DFT results

| Formula | Space group | System | Functional | Remark | Result | observed |
|---|---|---|---|---|---|---|
| TiBi | P4/nmm | - | r2SCAN+D3(BJ) | - | atomic volume 23.9 A^3/atom | - |
| SnSi₃CGe₃ | Amm2 | Si-site In (In_Si) (4-fold site), site fraction 1/12 | PBEsol | - | energy of substitution -0.71 eV | - |
| MgCd₂Se₃ | C2/m | (100) slab, 11.8 Å slab | HISS+SOC | - | calculated lowest direct bandgap 1.874 eV | - |
| dimagnesium silicate | Cmc2₁ | Mg-site Sc (Sc_Mg) (4-fold site), site fraction 1/12 | HSE06 | - | calculated widest band gap in the vicinity of the Fermi level 5.663 eV; calculated energy separation between the highest filled and lowest empty states 0.785 eV; total magnetic moment per cell 1 Bohr magnetons; largest local spin magnetic moment μ_spin 0.608 Bohr magnetons | undoped Mg2SiO4 (forsterite, Pnma): band gap 8.8 eV |
| CoPdP | P4/nmm | (100) slab, 7.1 Å slab | HSE06 | - | E_vac − E_F 4.81 eV | - |
| Sn₃PtS₈ | R-3m | neutral antisite Sn on the S sublattice (Sn_S) (next to 1 Pt and 2 Sn), 24 atoms per supercell, pure elements as reference | MACE-MPA-0+D3(BJ) (machine-learned potential) | - | formation enthalpy 1.00 eV | - |
| Mg4IrPdIn2 | P-6m2 | (11-20) surface, 9.2 Å film | LDA | doubtful: it includes the strain energy of another functional's geometry | γ_surf 1.26 J/m² | - |
| LaNiCuSi₂ | I-4m2 | (100) slab, 8.2 Å slab | r2SCAN | - | mean NN distance 2.447 Å; slab thickness between the outermost nuclei 6.364 Å; shortest nearest-neighbor distance 2.270 Å | - |
| BaCaSb | P4/nmm | (100) surface, 9.9 Å film | PBEsol | - | γ_surf 0.49 J/m² | - |
| RbMgBi | P4/nmm | (100) slab, 7.4 Å slab | WC | - | conduction band minimum below the vacuum level 3.05 eV | - |
| Cu3AsS4 | P-43m | In substituting for Cu, 1 in 12 | LDA | - | DOS within ~0.4 eV of E_F 0.361 states/eV per atom | - |
| TiPt₅P | P4/mmm | P-site Te (Te_P), site fraction 1/4 | SG4 | - | energy of substitution 2.75 eV | - |
| HfTi₅N₄O₆ | Cm | N-site S (S_N) (site 1 of 4), site fraction 1/12 | r2SCAN | - | a-axis length 9.940 Å; b 3.921 Å; lattice parameter c 9.941 Å; average of the 4 shortest interatomic distances from the doping site 2.405 Å; relative change in mean atomic volume 2.097 % | - |
| ordered Rb₀.₅Li₀.₅Br | Immm | (100) slab, 8.5 Å slab | HSE06 | - | ionisation energy 6.83 eV | - |
| Y₅AgSe₂S₂ | C2/m | - | PET-MAD-S 1.6 (machine-learned potential) | - | atomic volume 23.4 A^3/atom | - |
| Zr2TiC3 | I4/mmm | - | r2SCAN | - | a-axis length 3.262 Å; lattice parameter c 13.75 Å | - |
| Ti₆WO₁₂ | R-3 | (11-20) slab, 9.0 Å slab | PBEsol | - | γ_surf 0.99 J/m² | - |
| Li₂CdTl | F-43m | (110) slab, 4.8 Å slab | PBEsol | - | DOS within ~0.2 eV of E_F 0.375 states/eV per atom | - |
| L12 Ni₃Ge | - | Ge-site Si (Si_Ge), site fraction 1/8 | r2SCAN | - | a-axis length 3.524 Å; average of the 12 shortest interatomic distances from the doping site 2.464 Å; relative change in mean atomic volume -0.706 % | - |
| rhombohedral LaGaO3 | R-3c | Eu substituting for La, 25% Eu | PBEsol | - | a-axis length 5.506 Å; lattice parameter c 13.22 Å; average of the 3 shortest interatomic distances from the doping site 2.325 Å; relative change in mean atomic volume -0.994 % | - |
| θ-aluminum(III) oxide | - | Al-site Nb (Nb_Al) (6-fold site), site fraction 1/12 | HSE06 | - | calculated widest band gap in the vicinity of the Fermi level 3.494 eV; calculated energy separation between the highest filled and lowest empty states 2.128 eV; total magnetic moment per cell 2 Bohr magnetons | undoped Al2O3 (θ, C2/m): band gap 7.4 eV |
| NiSi | Pmmn | (100) surface, 4.4 Å film | r2SCAN | - | mean NN distance 2.299 Å; slab thickness between the outermost nuclei 2.811 Å; shortest nearest-neighbor distance 2.276 Å | - |
| TaRu₃Co₂Al₄ | Amm2 | (010) slab, 4.2 Å slab | r2SCAN | - | magnetization M 0.36 μ_B/atom | - |
| Nb₈CuNi₃Al₁₂ | R-3m | - | HSE06 | doubtful: it includes the strain energy of another functional's geometry | mixing energy relative to Nb₂CuAl₃ and Nb₂NiAl₃ in the R-3m structure -0.032 meV atom⁻¹ | - |
| GeSbSe₃ | R-3 | - | r2SCAN+D3(BJ) | doubtful: two programs disagree under rev-vdW-DF2 | lattice parameter c 20.23 Å | - |
| CuCo₂As₂O₈ | P-1 | As-site P (P_As), site fraction 1/8 | r2SCAN+rVV10 | doubtful: it includes the strain energy of another functional's geometry | energy of substitution -3.81 eV | - |
| CaCo2BP | I4mm | Pd substituting for Co, 1 in 10 | r2SCAN | - | a-axis length 3.627 Å; lattice parameter c 10.43 Å; average of the 4 shortest interatomic distances from the doping site 2.231 Å; relative change in mean atomic volume 2.172 % | - |
| CaGeSeO6 | P312 | (11-20) surface, 4.9 Å film | HISS+SOC | - | calculated lowest direct bandgap 5.560 eV | - |
| MgCdSSe | Cm | Mg-site Cu (Cu_Mg) (next to 1 S and 3 Se), site fraction 1/8 | BEEF-vdW | doubtful: it includes the strain energy of another functional's geometry | energy of substitution 2.95 eV | - |
| SrRuCoO₆ | P312 | neutral Ru self-interstitial (Ruᵢ), supercell size: 27 atoms | PBEsol | - | total magnetic moment per cell 3.001 Bohr magnetons; largest local spin magnetic moment μ_spin 1.190 Bohr magnetons | - |
| V₃Mo₂Rh | P4/mmm | (101) slab, 11.5 Å slab | PBEsol | - | γ_surf 3.05 J/m² | - |
| Pd₃Pt₃CoAl₂ | Cm | - | r2SCAN | doubtful: the run may have ended in a false, metastable or unconverged electronic or spin state | a-axis length 10.65 Å; b 4.027 Å; lattice parameter c 8.027 Å; interaxial angle β in the conventional cell 131.5 deg | - |